First-principles data

Q: What does CHGNet 0.3.0+D3(BJ) (machine-learned potential) give for WMoO4 [Cm]?
A: The bulk elastic modulus is 58 GPa.

Task: estimate the DFT (PBEsol) result for SnGe5N8 [I-4].
Answer: bulk elastic modulus 167 GPa

Q: What does DFT (PBE) give for Sr6SnPbO2 [Fm-3m]?
A: The bulk elastic modulus is 43 GPa.

Experimentally, Mg2SiO4 (Fd-3m) has a bulk modulus of 185 GPa (ringwoodite).
Task: estimate the r2SCAN meta-GGA result for ringwoodite (Mg2SiO4).
Answer: bulk elastic modulus 196 GPa

Task: estimate the DFT (PBE) result for CoNi3Si8 [Pm-3m].
Answer: bulk elastic modulus 151 GPa

Task: estimate the PET-OMAD-S (machine-learned potential) result for MoGeSi [I4mm].
Answer: bulk elastic modulus 186 GPa

Q: What does DFT (PBEsol) give for Tl3AsSeS2 [Cm]?
A: The bulk elastic modulus is 25 GPa.

Task: estimate the PET-MAD-S 1.6+D3(BJ) (machine-learned potential) result for In2Ga3AlP6 [C2].
Answer: bulk elastic modulus 76 GPa

Q: What does GFN1-xTB (tight binding) give for InGa3Al4P6As2 [Pm]?
A: The bulk elastic modulus is 68 GPa.

In experiments on In2O3 (R-3c), the bulk modulus is 215.1 GPa (hexagonal).
Q: What does MACE-MPA-0 (machine-learned potential) give for corundum-type In2O3?
A: The bulk elastic modulus is 152 GPa.

Task: estimate the DFT (PBE) result for ZnHfO3 [R3c].
Answer: bulk elastic modulus 189 GPa

Task: estimate the PET-OMat-S (machine-learned potential) result for In3Ga2AlN6 [P3m1].
Answer: bulk elastic modulus 141 GPa

Task: estimate the PET-OMat-S+D3(BJ) (machine-learned potential) result for Bi2Sb4Se6Te3 [C2/m].
Answer: bulk elastic modulus 36 GPa

Q: What does SevenNet-l3i5+D3(BJ) (machine-learned potential) give for HfSn2SSe5 [Cm]?
A: The bulk elastic modulus is 32 GPa.

Task: estimate the MACE-MPA-0 (machine-learned potential) result for MnCoAs [P-62m].
Answer: bulk elastic modulus 140 GPa

Task: estimate the SevenNet-0 (machine-learned potential) result for Mg2Ge2As3P [C2].
Answer: bulk elastic modulus 52 GPa

Q: What does PET-MAD-S 1.6 (machine-learned potential) give for Cs3RbAu4 [Im-3m]?
A: The bulk elastic modulus is 12 GPa.

Task: estimate the PET-OMat-S (machine-learned potential) result for Ta2W2Mo [Cm].
Answer: bulk elastic modulus 242 GPa

Q: What does MACE-MPA-0 (machine-learned potential) give for Li2TaNbN4 [C2/m]?
A: The bulk elastic modulus is 136 GPa.

Task: estimate the SevenNet-l3i5 (machine-learned potential) result for Sn2Ge3Se2S3 [Cm].
Answer: bulk elastic modulus 22 GPa

Task: estimate the MACE-MPA-0 (machine-learned potential) result for Mn3Pd3SiGe2 [P-62m].
Answer: bulk elastic modulus 124 GPa

Q: What does PBE+D3(BJ) give for WMo3S8 [P-6m2]?
A: The bulk elastic modulus is 63 GPa.

Task: estimate the PET-OMat-S (machine-learned potential) result for Ti2CSi [Pmn2_1].
Answer: bulk elastic modulus 160 GPa

Q: What does PET-OMat-S (machine-learned potential) give for Ru2Ni3PtAl6 [Cm]?
A: The bulk elastic modulus is 174 GPa.